First-principles data

## Si at the Σ19 (331)[11̄0] symmetric-tilt GB of fcc Cu, on Cu sites, solute coverage 0.9 atoms/nm²
r²SCAN results
shortest Si–Cu interatomic distance: 2.39 Å
Bader charge qB of the Si impurity: 0.16 e
solute-induced expansion normal to the boundary (relative to the clean boundary): 0.00 Å

## monoclinic ZrO₂ (P2₁/c), Al(Zr)–V(O) center, charge 0, spin 1/2, on the O site with 3 Zr at a mean 2.09 Å, about C1 symmetry, nucleus: Zr with 6 O at 2.04 to 2.29 Å, 3.45 Å from the atom with the most spin
r²SCAN on HSE06 geometries results
remark: hardly checked against measurements for such a metal; the orbital term is left out, and may be large; the isotropic part lacks core polarization; in a test radical the isotropic part was over 25% off the all-electron value
⁹¹Zr dipolar hyperfine term T (A∥ = a_iso + 2T): -10.7 MHz

## hydroxylated rutile SnO₂(110) with 4.7 terminal OH and 4.7 bridging OH per nm², with N₂O adsorbed, molecularly adsorbed at 0.78 per nm²
r²SCAN+rVV10 results
net QTAIM charge of the adsorbate: -0.01 e
vacuum energy level shift on adsorption: 0.00 eV

## interstitial H near the interface of SiO2 on relaxed Si0.75Ge0.25(001), 0.2 Å into the Si₀.₇₅Ge₀.₂₅ from interface 1, 2 Si neighbours at charge +1, 1 Si at charge -1
HSE results
remark: one site in one model; a metastable level; its depth differs with its charge; this method missed its lab check; includes rebonding
ET,vert(-1→0) − EV(Si₀.₇₅Ge₀.₂₅): -0.29 eV
energy gained by relaxing the defect in charge state 0 from the geometry of charge state -1: 0.75 eV
configuration coordinate displacement ΔQ for the 0/-1 transition: 11.1 amu^½ Å

## corundum (Al₂O₃), N(O)–Cuᵢ center, charge -1, spin 1/2, about C1 symmetry, nucleus: O with 4 Al at 1.87 to 1.99 Å, 1.91 Å from the atom with the most spin
HSE results
remark: this charge is never the stable one
Fermi contact hyperfine coupling a_iso of ¹⁷O: -26.4 MHz
anisotropic part b of the ¹⁷O hyperfine interaction (A∥ = a_iso + 2b): -2.13 MHz
¹⁷O NQCC: 2.87 MHz
electric field gradient asymmetry parameter: 0.20
spin density integrated over the atom's Voronoi cell: 0.015 electrons
Ns↑ − Ns↓ in the atom's PAW sphere: 0.003 electrons

## CuAl₂ (I4/mcm), randomly distributed substitutional Ni on Cu sites, 74% of Cu sites, equivalent to 24.8 per 100 total lattice sites
GGA-PBEsol results
root-mean-square displacement of atoms from their ideal lattice positions: 0.06 Å
maximum principal strain across cells, referenced to the volume-matched perfect crystal, with an uncertainty of up to 2 percentage points: 0.9 %

## SiC (F4̄3m), stretched along [210], otherwise unconstrained
r²SCAN results
dilatation at 1% applied strain in tension: 0.6 %
dilatation at 2.5% applied strain in tension: 1.6 %
dilatation at 5% applied strain in tension: 3.2 %
dilatation at 7.5% applied strain in tension: 4.9 %
dilatation at 10% applied strain in tension: 6.6 %
dilatation at 12.5% applied strain in tension: 8.3 %

## alpha-cristobalite SiO₂ (101) surface, single silanol coverage 4.9 /nm², reaction O-VO(OiPr)2* + H2O + H2O → O-VO(OH)(OiPr)* + iPrOH + H2O (co-reactant's ligand exchange; following O-H* + VO(OiPr)3 → O-VO(OiPr)2* + iPrOH; the grafted V is bonded to one O of the surface), 1.63 nm² simulation cell
r²SCAN+rVV10 results
TS bond distance H-O, shorter of the two bonds formed in the reaction: 1.11 Å
TS bond distance H-O, longer of the two bonds formed in the reaction: 1.41 Å
transition-state interatomic distance of the V–O bond made in the reaction: 2.03 Å
TS bond length of the shorter of the two O–H bonds that are cleaved: 1.06 Å
transition-state interatomic distance of the O–H bond broken in the reaction, larger of two values: 1.31 Å
TS bond length of the V–O bond that is cleaved: 2.01 Å

## hafnon (HfSiO₄), Si(Hf)–V(O) center, charge -2, atom: Hf with 7 O at 2.03 to 2.34 Å, 2.2 Å from the defect
PBEsol ΔSCF on r²SCAN geometries results
remark: such values missed their lab check, which had only other elements; the frozen core may make Hf's shifts 10 to 20% too large
ΔBE(Hf 4f) vs. defect-free bulk: -1.17 eV

## interstitial carbon near the 4H-SiC(112̄0)/SiO₂ interface, d = 0.7 Å into 4H-SiC (interface 2), q = +2: 1 C + 3 Si bonded, q = -2: 1 C + 3 Si bonded
r²SCAN results
remark: one site in one model; one charge is only metastable; not converged with the cell's size; its depth differs with its charge; the same calculation in HSE06 missed its lab check
thermodynamic charge-state transition energy (+2/+1) measured from the valence band top of 4H-SiC: -0.05 eV

## 2H-MoS2 (P63/mmc) with Zr on 12.5% of the Mo sites (2.3×10²¹ cm⁻³), bulk layered crystal, periodic array of neutral dopants, at the undoped r2SCAN+rVV10 lattice
r²SCAN on r²SCAN+rVV10 geometries results
remark: not checked against measurements
Δ(E_VBM − EF) on switching on spin-orbit coupling for the pristine host in the rigid-band approximation (RBA) at the same p-type carrier density: 0.000 eV

## amorphous ternary oxide containing indium and zinc in a mole ratio of 1 to 5, O atom (bonded to 2 In and 2 Zn; to 2 In and 1 Zn without the defect; 2.50 Å from the defect) at interstitial H (charge +1; as a hydroxyl; nearest metals Zn at 2.4 Å, Zn at 2.4 Å, Zn at 2.5 Å, Zn at 2.8 Å and Zn at 2.8 Å)
HSE06 on r²SCAN geometries results
remark: such values missed their lab check; a learned potential made the glass
¹⁷O quadrupolar coupling constant C_Q: -3.09 MHz